Computed values

Crystal  Space group  System  Theory  Result
cubic titanium tantalum nitride (TiTa3N4)  Pm-3m  (100) surface  r²SCAN  surface energy 1.25 J/m²
orthorhombic Cu2ZnSiTe2Se2(112) surface  Fmm2  -  r2SCAN+rVV10  surface energy 0.53 J/m²
monoclinic lead mercury zinc selenide (PbHg7Zn24Se32)  Cm  -  HSEsol  formation energy -0.71 eV per atom
cubic ordered Mg0.75Zn0.25O  Pm-3m  -  r²SCAN  depth of the self-trapped hole's level 1.09 eV; hole self-trapping energy 0.10 eV